Calculated properties

WC predicts that tetragonal Ge₂MgY₂ [No. 127] has a density of states within about 0.2 eV of the Fermi energy of 0.289 states/eV per atom.

PBEsol predicts that cubic Fe₄GdMg [No. 216] (remark: not the ground state) has a density of states within about 0.2 eV of the Fermi energy of 1.150 states/eV per atom, an electron spin polarization in an energy window around E_F of -29.74 % and a maximum local spin moment of 6.696 μB.

r2SCAN predicts that tetragonal O₆ReW [No. 123] (+3% biaxial strain in the (110) plane) has a density of states within about 0.2 eV of the Fermi energy of 0.178 states/eV per atom, a strain energy per atom of 31.56 meV per atom and an avg. in-plane stress (+ = tension) of 12.35 GPa.

r2SCAN predicts that cubic AgAu₂Sn [No. 216] (on the lattice of AgCu2Sn) has a density of states within about 0.2 eV of the Fermi energy of 0.205 states/eV per atom and a Fermi velocity averaged over the Fermi surface of 11.99 10⁵ m/s.

r2SCAN gives orthorhombic HMoTi [No. 38] (-1.6% biaxial strain in the (001) plane) a density of states within about 0.2 eV of the Fermi energy of 0.626 states/eV per atom and a Fermi velocity averaged over the Fermi surface of 4.365 10⁵ m/s.

PBE gives YCrAsS [P4/nmm] a density of states within about 0.2 eV of the Fermi energy of 0.250 states/eV per atom and a maximum local spin moment of 2.905 μB.

PBEsol gives monoclinic C₂N₃Ti₅ [No. 12] (+0.5% biaxial strain in the (001) plane) a density of states within about 0.2 eV of the Fermi energy of 0.341 states/eV per atom, a strain energy per atom of 0.733 meV per atom and an avg. in-plane stress (+ = tension) of 3.208 GPa.

LDA predicts that MoReSe4 [Cm] (on the lattice of MoReS4) has a density of states within about 0.2 eV of the Fermi energy of 0.332 states/eV per atom.

PBE predicts that tetragonal NbS₄V [No. 119] has a density of states within about 0.2 eV of the Fermi energy of 0.497 states/eV per atom.

LDA gives hexagonal HfN [No. 194] (at 15 GPa) a density of states within about 0.2 eV of the Fermi energy of 0.241 states/eV per atom.

PBE gives orthorhombic NiPtSi₂ [No. 26] (-3.6% uniaxial strain along [010]) a density of states within about 0.2 eV of the Fermi energy of 0.213 states/eV per atom, a strain energy per atom of 9.420 meV per atom and a σ_uniaxial (tensile > 0) of -6.269 GPa.

rev-vdW-DF2 predicts that trigonal Al₂In₂N₃Sb [No. 156] (at 1 GPa) has a density of states within about 0.2 eV of the Fermi energy of 0.152 states/eV per atom.

PBEsol gives orthorhombic FeSb₂Sc₃Y₃ [No. 38] (-1% uniaxial strain along [010]) a density of states within about 0.2 eV of the Fermi energy of 1.008 states/eV per atom, a strain energy per atom of 0.616 meV per atom and a σ_uniaxial (tensile > 0) of -0.833 GPa.

LDA predicts that trigonal CMoNTi [No. 156] has a density of states within about 0.2 eV of the Fermi energy of 0.360 states/eV per atom.

LDA gives hexagonal MoSe₄Ta [No. 187] (+1% biaxial strain in the (0001) plane) a density of states within about 0.2 eV of the Fermi energy of 0.435 states/eV per atom.

PBEsol gives δ′-NTi₂ (-2.4% biaxial strain in the (001) plane) a density of states within about 0.2 eV of the Fermi energy of 0.376 states/eV per atom, a strain energy per atom of 23.82 meV per atom and an avg. in-plane stress (+ = tension) of -13.56 GPa.